First-principles data

Within r2SCAN, GdCuSb2 [No. 129] is found to have an E_form of -0.70 eV per atom.
Within r2SCAN+rVV10, Rb2Cd3Sn2S8 [P-1] is found to have an E_form of -0.81 eV per atom.
Within r2SCAN, V2RuB2 [No. 65] is found to have an E_form of -0.72 eV per atom.
Within r2SCAN+rVV10, C7H6ClNO2 [No. 2] is found to have an E_form of -0.26 eV per atom.
Within r2SCAN+U, MgNpO4 [Cmmm] is found to have an E_form of -2.98 eV per atom.
Within r2SCAN+rVV10, Rb4Nb2OS10 [No. 29] is found to have an E_form of -1.24 eV per atom.
Within r2SCAN, Li4Dy3BiS8 [No. 166] is found to have an E_form of -1.80 eV per atom.
K2CuAsBr6 [No. 225] was studied in r2SCAN+rVV10, where its E_form equals -1.03 eV per atom.
Within r2SCAN, Li4Tb3SbS8 [No. 166] is found to have an E_form of -1.77 eV per atom.
Ca2PmTaO6 [No. 7] was studied in r2SCAN, where its E_form equals -3.44 eV per atom.
La3NiAl2O9 [P321] was studied in r2SCAN+U, where its E_form equals -3.29 eV per atom.
Within r2SCAN+rVV10, C11H14O8 [No. 4] is found to have an E_form of -0.50 eV per atom.
Within r2SCAN+rVV10, Rb2Cu2HgCl6 [C2/m] is found to have an E_form of -1.29 eV per atom.
Within r2SCAN, Sr8PdAu2 [No. 12] is found to have an E_form of -0.44 eV per atom.
Within r2SCAN, LaMgZn2 [P63/mmc] is found to have an E_form of -0.34 eV per atom.
La2CuAl2 [C2/m] was studied in r2SCAN, where its E_form equals -0.37 eV per atom.
SrBe2F6 [C2/c] was studied in r2SCAN, where its E_form equals -3.73 eV per atom.
MnPt3Sb8 [No. 148] was studied in r2SCAN, where its E_form equals -0.41 eV per atom.
Ra3CoN3 [P63/m] was studied in r2SCAN, where its E_form equals -0.45 eV per atom.
Within r2SCAN, MoFe2Ni [No. 119] is found to have an E_form of 0.14 eV per atom.
NiPd5Zn2 [No. 55] was studied in r2SCAN, where its E_form equals -0.32 eV per atom.
Nb2Fe3Ni [P63/mmc] was studied in r2SCAN, where its E_form equals -0.07 eV per atom.
TlAgBe2Cl6 [No. 15] was studied in r2SCAN, where its E_form equals -1.35 eV per atom.
Within r2SCAN, Ti2VTe4 [Cm] is found to have an E_form of -0.78 eV per atom.
K3Cu2HgF9 [No. 5] was studied in r2SCAN+U, where its E_form equals -2.32 eV per atom.
Within r2SCAN, Ca4Cu5O10 [No. 67] is found to have an E_form of -1.82 eV per atom.
Ca6In5Ge [Cmmm] was studied in r2SCAN, where its E_form equals -0.57 eV per atom.
Rb4NpPu3O12 [No. 71] was studied in r2SCAN, where its E_form equals -2.83 eV per atom.
SrCa6Mg [No. 166] was studied in r2SCAN, where its E_form equals 0.08 eV per atom.
CoTcO4Br [No. 2] was studied in r2SCAN+U+rVV10, where its E_form equals -1.29 eV per atom.
Within r2SCAN, Sc5Rh4Pd [No. 123] is found to have an E_form of -1.03 eV per atom.
Within r2SCAN, Zr2TiRu5B2 [No. 127] is found to have an E_form of -0.73 eV per atom.